Within PBEsol, orthorhombic MgSiN2 (Pna2_1) ((100) in-plane biaxial strain of +0.75%) is found to have a strain energy of 1.284 meV/atom and an avg. in-plane stress (+ = tension) of 2.558 GPa.
ordered Mg0.5Cd0.5Se (P-4m2) ((001) in-plane biaxial strain of -1.2%) was studied in PBEsol, where its strain energy equals 1.090 meV/atom and its avg. in-plane stress (+ = tension) equals -0.522 GPa.
Sn3Ba2O8 (C2/m) ((001) in-plane biaxial strain of +1.5%) was studied in r²SCAN+D3(BJ)-ATM, where its strain energy equals 2.923 meV/atom and its avg. in-plane stress (+ = tension) equals 1.907 GPa.
Within r²SCAN, ordered Ga0.75Al0.25As0.5Sb0.5 (P3m1) (-3% (11-20) biaxial strain, out-of-plane dimension fixed) is found to have a strain energy of 23.47 meV/atom and an avg. in-plane stress (+ = tension) of -5.209 GPa.
rhombohedral TiBaO3 (+1% axial strain in the [11-20] direction) was studied in vdW-DF3-opt2, where its strain energy equals 0.559 meV/atom and its uniaxial stress σ (positive in tension) equals 1.372 GPa.
Within PBEsol, SnTiO4 (I-4m2) (+4.5% (001) biaxial strain, out-of-plane dimension fixed) is found to have a strain energy of 54.84 meV/atom and an avg. in-plane stress (+ = tension) of 13.85 GPa.
CrHf2N3 (Immm) (+1.5% (001) biaxial strain, out-of-plane dimension fixed) was studied in MACE-MPA-0 (machine-learned potential), where its strain energy equals 7.217 meV/atom and its avg. in-plane stress (+ = tension) equals 6.879 GPa.
ordered Sc0.25Ga0.5Al0.25N (Pmm2) (uniaxial strain ∥ [100]: +3%, transverse dimensions constant) was studied in N12, where its strain energy equals 10.02 meV/atom and its uniaxial stress σ (positive in tension) equals 9.234 GPa.
Within GFN1-xTB (tight binding), 4H-Ag (+1.2% axial strain in the [11-20] direction) is found to have a strain energy of 0.410 meV/atom and a uniaxial stress σ (positive in tension) of 0.621 GPa.
Within PET-OMat-S (machine-learned potential), ordered In0.2Ga0.6Al0.2Sb (R3m) ((0001) in-plane biaxial strain of +2%) is found to have a strain energy of 6.957 meV/atom and an avg. in-plane stress (+ = tension) of 1.744 GPa.
SiC (P42/mnm) (-3% uniaxial strain along [100]) was studied in PBEsol, where its strain energy equals 9.128 meV/atom and its uniaxial stress σ (positive in tension) equals -8.828 GPa.
inverse perovskite SnCa3O (-1.5% axial strain in the [111] direction) was studied in r²SCAN+SOC, where its strain energy equals 1.916 meV/atom and its uniaxial stress σ (positive in tension) equals -1.935 GPa.
Within EAM (force field), NiPt2Co (P2/m) ((001) in-plane biaxial strain of -1.2%) is found to have a strain energy of 4.169 meV/atom and an avg. in-plane stress (+ = tension) of -4.413 GPa.
Within PBEsol, ordered Cd0.5Hg0.5S0.5Te0.5 (R3m) ((10-10) in-plane biaxial strain of -3.6%) is found to have a strain energy of 15.36 meV/atom and an avg. in-plane stress (+ = tension) of -2.374 GPa.
Within r²SCAN+rVV10, ZnBeMgSe3 (P3m1) (shear strain of +3.6% between the [1-100] and [0001] directions) is found to have a strain energy of 1.645 meV/atom and a shear stress σ_s of 0.657 GPa.
CN (Pnnm) (+0.5% uniaxial strain along [010]) was studied in PBEsol, where its strain energy equals 0.221 meV/atom and its uniaxial stress σ (positive in tension) equals 2.295 GPa.
NaRb2P (P6_3/mmc) ((0001) in-plane biaxial strain of -0.75%) was studied in LDA, where its strain energy equals 0.452 meV/atom and its avg. in-plane stress (+ = tension) equals -0.316 GPa.
Within PET-OMat-S (machine-learned potential), Mn2B2Si (Cmmm) ((001) in-plane biaxial strain of -1.6%) (remark: doubtful: it relaxed to a cell whose proportions differ from the given one's by over 8%) is found to have a strain energy of 4.263 meV/atom and an avg. in-plane stress (+ = tension) of -3.203 GPa.
Within r²SCAN, zinc-blende BeS (F-43m) (-1.5% biaxial strain in the (001) plane) is found to have a strain energy of 3.831 meV/atom and an avg. in-plane stress (+ = tension) of -2.805 GPa.
Ga2Te3 (I4_1md) (+1.5% (001) biaxial strain, out-of-plane dimension fixed) was studied in rev-vdW-DF2, where its strain energy equals 2.861 meV/atom and its avg. in-plane stress (+ = tension) equals 0.848 GPa.
Within r²SCAN, Li3N (Pm-3m) (+3% uniaxial strain along [001], other dimensions held) is found to have a strain energy of 3.522 meV/atom and a uniaxial stress σ (positive in tension) of 3.361 GPa.
Within r²SCAN, ordered AlP0.5As0.25Sb0.25 (R3m) ((0001) in-plane biaxial strain of -1.5%) is found to have a strain energy of 5.673 meV/atom and an avg. in-plane stress (+ = tension) of -2.654 GPa.
CsCl-type PdLi (Pm-3m) (+3% (111) biaxial strain, out-of-plane dimension fixed) was studied in PET-MAD-S 1.6 (machine-learned potential), where its strain energy equals 12.20 meV/atom and its avg. in-plane stress (+ = tension) equals 4.793 GPa.
Within r²SCAN+rVV10, CaGe3S4 (Pm) (-1.2% biaxial strain in the (010) plane) is found to have a strain energy of 1.537 meV/atom and an avg. in-plane stress (+ = tension) of -1.013 GPa.